crystal  symmetry  system  functional  remark  substitution energy E_sub [eV]
ScPdGa4  P21/m, monoclinic  point defect Ge_Ga (5-fold site), 1 out of 16  rMS-RPBEl  doubtful: it includes the strain energy of another functional's geometry  0.4
Ca2Pt3CuAs4  C222, orthorhombic  point defect Pb_As (site 2 of 3), 1 out of 12  DFT-r2SCAN  -  1.0
Cu2ZnGaTe4  I-42m, tetragonal  point defect In_Zn, 1 out of 4  DFT-r2SCAN  -  -0.2
Zr8Al4CN3  P-3m1  Pb substituting for Al (site 2 of 2), 1 in 12  rev-vdW-DF2  doubtful: it includes the strain energy of another functional's geometry  0.5
Ca2Ru3CoGe4  P-4m2, tetragonal  point defect Os_Ru (site 1 of 3), 1 out of 9  rev-vdW-DF2  doubtful: it includes the strain energy of another functional's geometry  0.7
L10 AuCu  -  point defect Li_Cu, 1 out of 16  r2SCAN+SOC  doubtful: it includes the strain energy of another functional's geometry  -1.0
PdNi4Cu3  P2/c, monoclinic  point defect Au_Cu (site 1 of 2), 1 out of 12  MACE-MPA-0 (machine-learned potential)  -  0.3
NaBa3RuO6  R-3c, rhombohedral  point defect Co_Ru, 1 out of 4  DFT-PBEsol  not the ground state  1.5